First-principles data

Task: estimate the r2SCAN meta-GGA result for a (110)-oriented CaO4 surface in #10 (9.1 Å film) (remark: doubtful: it includes the strain energy of another functional's geometry).
Answer: surface energy 0.42 J/m²

Task: estimate the r2SCAN+D3(BJ)-ATM result for the (100) surface of RbNbAsO5Cl in P4/nmm (13.4 Å film).
Answer: surface energy 0.54 J/m²

Q: What does GAM give for a (101)-oriented alpha-cuprous aluminum tetrabromide surface (15.0 Å film) (remark: doubtful: it includes the strain energy of another functional's geometry)?
A: The surface energy is 0.07 J/m².

Q: What does PET-OMat-S (machine-learned potential) give for a (010)-oriented HfTiMo2N4 surface in #12 (5.8 Å film)?
A: The surface energy is 1.54 J/m².

Task: estimate the DFT-LDA result for a (11-20)-oriented CdZn3Se3Te surface in #156 (10.3 Å film) (remark: doubtful: it includes the strain energy of another functional's geometry).
Answer: surface energy 0.29 J/m²

Q: What does DFT-LDA give for a (11-20)-oriented IrCo3Ni surface in #160 (6.4 Å film) (remark: doubtful: it includes the strain energy of another functional's geometry)?
A: The surface energy is 3.28 J/m².

Task: estimate the DFT (PBEsol) result for a (010)-oriented SrAu2SnS4 surface in #23 (7.6 Å film).
Answer: surface energy 0.32 J/m²

Q: What does WC give for a (11-20)-oriented HgZn2S3 surface in #160 (7.8 Å film) (remark: doubtful: it includes the strain energy of another functional's geometry)?
A: The surface energy is 0.38 J/m².